* palladium telluride PdTe2 (Pa-3, No. 205), (111)-oriented surface, 3.8 Å film: DFT-r2SCAN surface formation energy 0.61 J m⁻²